Computed values

crystal  system  method  remark  integrated IR absorption intensity per cell, polarised along the surface normal [km/mol]
clean p(2×2)-reconstructed Si(100) surface with asymmetric dimers  band of the antisymmetric deformation of CH3 bonded to N (mixed with the antisymmetric deformation of CH3 bonded to C; scissor of CH2 bonded to C and N; 10 modes per cell) at the reacting site after the step Hf(NEtMe)4 → Hf(NEtMe)3* + NEtMe*, 1.2 nm² per periodic cell  r2SCAN+rVV10  not checked against measurements; this method's intensities are noisy on Si and Ge, and weak ones by twofold or more; the product may have lower forms  24